Simulation summary

Task: estimate the r2SCAN+rVV10 result for Th3ZrNi4Sn4 (P-43m).
Answer: volume per atom 22 Å^3/atom

Task: estimate the r2SCAN meta-GGA result for NaSc2Ti6Mo2N11 (R-3m).
Answer: volume per atom 10 Å^3/atom

Q: What does r2SCAN meta-GGA give for Mn2GeO6 (Pmma)?
A: The volume per atom is 9 Å^3/atom.

Task: estimate the r2SCAN+rVV10 result for InSn2Sb (R3m).
Answer: volume per atom 35 Å^3/atom

Task: estimate the r2SCAN+rVV10 result for Ag2MgGeTe4 (I-42m).
Answer: volume per atom 31 Å^3/atom

Q: What does r2SCAN meta-GGA give for YZn3AlTi3O12 (R-3)?
A: The volume per atom is 10 Å^3/atom.

Task: estimate the r2SCAN meta-GGA result for NiV2O4 (Imma).
Answer: volume per atom 10 Å^3/atom

Q: What does r2SCAN+rVV10 give for AuAlTe2 (I-42d)?
A: The volume per atom is 30 Å^3/atom.

Task: estimate the r2SCAN meta-GGA result for WRe (P42/mmc).
Answer: volume per atom 15 Å^3/atom

Q: What does r2SCAN meta-GGA give for Li2Pt2Ga3Si (P-4m2)?
A: The volume per atom is 14 Å^3/atom.

Task: estimate the r2SCAN+rVV10 result for RuAsP3 (P1).
Answer: volume per atom 16 Å^3/atom

Task: estimate the r2SCANh result for AgBiCu23As7S32 (P-42m).
Answer: volume per atom 19 Å^3/atom

Task: estimate the r2SCAN meta-GGA result for Ti4CuAu3 (Amm2).
Answer: volume per atom 16 Å^3/atom

Q: What does r2SCAN meta-GGA give for Mo2C (Pnnm)?
A: The volume per atom is 12 Å^3/atom.

Q: What does r2SCAN meta-GGA give for Ca3Ga2Te2O12 (P1)?
A: The volume per atom is 12 Å^3/atom.

Q: What does r2SCAN meta-GGA give for Sr5Bi3O12 (P-1)?
A: The volume per atom is 15 Å^3/atom.